r²SCAN run on Ag2AlCa8 (space group C2/m) (remark: elastically unstable) finished: stiffness coefficient c46 = 4.8 GPa
r²SCAN run on P3Sc3Zr (space group P2_13) finished: stiffness coefficient c11 = 226 GPa, stiffness coefficient c12 = 59.6 GPa, stiffness coefficient c44 = 48.9 GPa
r2SCAN+rVV10 run on BiIn2S4 (space group Imma) finished: stiffness coefficient c11 = 76.6 GPa, stiffness coefficient c12 = 52.1 GPa, stiffness coefficient c13 = 49.3 GPa, stiffness coefficient c22 = 77.5 GPa, stiffness coefficient c23 = 59.7 GPa, stiffness coefficient c33 = 72.3 GPa
r²SCAN run on KInF4 (space group Pnma) finished: stiffness coefficient c11 = 43.9 GPa, stiffness coefficient c12 = 18.5 GPa, stiffness coefficient c13 = 16.6 GPa, stiffness coefficient c22 = 93.5 GPa, stiffness coefficient c23 = -1.5 GPa, stiffness coefficient c33 = 82.0 GPa
r²SCAN run on AgLa4Mg3 (space group P4/mmm) finished: stiffness coefficient c11 = 54.6 GPa, stiffness coefficient c12 = 32.6 GPa, stiffness coefficient c13 = 31.5 GPa, stiffness coefficient c33 = 44.6 GPa, stiffness coefficient c44 = 29.3 GPa, stiffness coefficient c66 = 36.1 GPa
r²SCAN run on PbCrO4 (space group P21/c) finished: stiffness coefficient c46 = -7.6 GPa
r²SCAN run on BaPdF5 (space group P-1) finished: stiffness coefficient c44 = 23.3 GPa, stiffness coefficient c55 = 27.0 GPa, stiffness coefficient c66 = 18.2 GPa, stiffness coefficient c14 = 9.1 GPa, stiffness coefficient c15 = -4.6 GPa, stiffness coefficient c16 = -1.9 GPa
r²SCAN run on Y2RuZn3 (space group R-3m) finished: stiffness coefficient c11 = 150 GPa, stiffness coefficient c12 = 77.0 GPa, stiffness coefficient c13 = 69.3 GPa, stiffness coefficient c33 = 184 GPa, stiffness coefficient c44 = 66.1 GPa, stiffness coefficient c14 = 11.8 GPa
r²SCAN run on AlCu6Sr (space group Immm) finished: stiffness coefficient c44 = 47.6 GPa, stiffness coefficient c55 = 34.2 GPa, stiffness coefficient c66 = 28.3 GPa
r2SCAN+U+rVV10 run on molybdenum oxide trifluoride (space group Cm) finished: stiffness coefficient c46 = -1.8 GPa
r²SCAN run on SbOF3 (space group P212121) finished: stiffness coefficient c44 = 41.1 GPa, stiffness coefficient c55 = 51.2 GPa, stiffness coefficient c66 = 30.0 GPa
r²SCAN run on AuGe2SiP4 (space group Fmm2) finished: stiffness coefficient c44 = 54.2 GPa, stiffness coefficient c55 = 50.6 GPa, stiffness coefficient c66 = 34.2 GPa
r²SCAN run on CrSe3Zr (space group R-3) finished: stiffness coefficient c15 = 4.1 GPa
r²SCAN run on CuNi2PtSc4 (space group R-3m) finished: stiffness coefficient c11 = 183 GPa, stiffness coefficient c12 = 87.1 GPa, stiffness coefficient c13 = 84.8 GPa, stiffness coefficient c33 = 187 GPa, stiffness coefficient c44 = 50.6 GPa, stiffness coefficient c14 = -0.3 GPa
r²SCAN run on HNaO8P2Zn2 (space group P-1) finished: stiffness coefficient c11 = 98.2 GPa, stiffness coefficient c12 = 30.6 GPa, stiffness coefficient c13 = 30.6 GPa, stiffness coefficient c22 = 75.0 GPa, stiffness coefficient c23 = 30.4 GPa, stiffness coefficient c33 = 64.8 GPa
r²SCAN run on Al3Ca2Pt4 (space group Cmce) finished: stiffness coefficient c44 = 48.3 GPa, stiffness coefficient c55 = 67.7 GPa, stiffness coefficient c66 = 24.2 GPa
r2SCAN+rVV10 run on bismuth oxyselenide (space group C2/c) finished: stiffness coefficient c11 = 63.2 GPa, stiffness coefficient c12 = 41.4 GPa, stiffness coefficient c13 = 42.4 GPa, stiffness coefficient c22 = 94.8 GPa, stiffness coefficient c23 = 66.9 GPa, stiffness coefficient c33 = 108 GPa
r²SCAN run on Ba2Ag2CuMgF14 (space group C2/c) finished: stiffness coefficient c44 = 19.0 GPa, stiffness coefficient c55 = 22.3 GPa, stiffness coefficient c66 = 20.7 GPa, stiffness coefficient c15 = -1.0 GPa, stiffness coefficient c25 = -1.3 GPa, stiffness coefficient c35 = 0.0 GPa
r²SCAN run on gallium sesquisulfide (space group Imm2) finished: stiffness coefficient c44 = 30.1 GPa, stiffness coefficient c55 = 30.0 GPa, stiffness coefficient c66 = 11.6 GPa
r²SCAN run on CrS4SnZn (space group Imma) finished: stiffness coefficient c44 = 39.6 GPa, stiffness coefficient c55 = 40.3 GPa, stiffness coefficient c66 = 21.5 GPa
r²SCAN run on CN2O2Yb2 (space group P-3m1) finished: stiffness coefficient c11 = 199 GPa, stiffness coefficient c12 = 94.6 GPa, stiffness coefficient c13 = 92.9 GPa, stiffness coefficient c33 = 262 GPa, stiffness coefficient c44 = 4.1 GPa, stiffness coefficient c14 = -4.2 GPa
r²SCAN run on MgSc2SnO6 (space group R3) finished: stiffness coefficient c11 = 306 GPa, stiffness coefficient c12 = 141 GPa, stiffness coefficient c13 = 103 GPa, stiffness coefficient c33 = 254 GPa, stiffness coefficient c44 = 83.9 GPa, stiffness coefficient c14 = 10.8 GPa
r2SCAN+U run on CoO5SrTe (space group C2/c) (remark: elastically unstable) finished: stiffness coefficient c11 = 131 GPa, stiffness coefficient c12 = 66.6 GPa, stiffness coefficient c13 = 73.6 GPa, stiffness coefficient c22 = 203 GPa, stiffness coefficient c23 = 88.1 GPa, stiffness coefficient c33 = 215 GPa
r²SCAN run on NTa3Zn (space group Cmcm) finished: stiffness coefficient c11 = 339 GPa, stiffness coefficient c12 = 224 GPa, stiffness coefficient c13 = 203 GPa, stiffness coefficient c22 = 330 GPa, stiffness coefficient c23 = 151 GPa, stiffness coefficient c33 = 383 GPa
r²SCAN run on CaC2 (space group Immm) finished: stiffness coefficient c11 = 110 GPa, stiffness coefficient c12 = 51.2 GPa, stiffness coefficient c13 = 16.8 GPa, stiffness coefficient c22 = 149 GPa, stiffness coefficient c23 = 23.7 GPa, stiffness coefficient c33 = 127 GPa
r2SCAN+U run on Mn2O14P4Si (space group C2/c) finished: stiffness coefficient c11 = 133 GPa, stiffness coefficient c12 = 39.5 GPa, stiffness coefficient c13 = 40.0 GPa, stiffness coefficient c22 = 87.5 GPa, stiffness coefficient c23 = 29.2 GPa, stiffness coefficient c33 = 126 GPa
r²SCAN run on BiSb3Ti2 (space group Fmm2) finished: stiffness coefficient c44 = 76.2 GPa, stiffness coefficient c55 = 37.5 GPa, stiffness coefficient c66 = 37.2 GPa
r²SCAN run on As2CoIrSr (space group I-4m2) finished: stiffness coefficient c11 = 155 GPa, stiffness coefficient c12 = 35.8 GPa, stiffness coefficient c13 = 58.6 GPa, stiffness coefficient c33 = 91.4 GPa, stiffness coefficient c44 = 27.2 GPa, stiffness coefficient c66 = 32.8 GPa
r²SCAN run on GaIn2Sr8 (space group C2/m) finished: stiffness coefficient c46 = 0.9 GPa
r²SCAN run on O12YZr5 (space group P1) finished: stiffness coefficient c45 = -11.0 GPa, stiffness coefficient c46 = 2.3 GPa, stiffness coefficient c56 = -3.7 GPa
r²SCAN run on Ca2MgPt2Sn3 (space group Cm) finished: stiffness coefficient c44 = 63.5 GPa, stiffness coefficient c55 = 41.1 GPa, stiffness coefficient c66 = 35.3 GPa, stiffness coefficient c15 = 2.7 GPa, stiffness coefficient c25 = 5.4 GPa, stiffness coefficient c35 = 1.8 GPa
r2SCAN+rVV10 run on As2Ba3S8 (space group R-3m) finished: stiffness coefficient c11 = 78.0 GPa, stiffness coefficient c12 = 33.0 GPa, stiffness coefficient c13 = 20.4 GPa, stiffness coefficient c33 = 85.1 GPa, stiffness coefficient c44 = 14.2 GPa, stiffness coefficient c14 = -0.8 GPa